When NiTi2S4 (space group P2/m) is calculated with r2SCAN, the shear modulus is 57 GPa and the Young's modulus is 139 GPa.
When SrYMgTaO6 (space group Pc, #7) is calculated with r2SCAN, the shear modulus is 83 GPa and the Young's modulus is 210 GPa.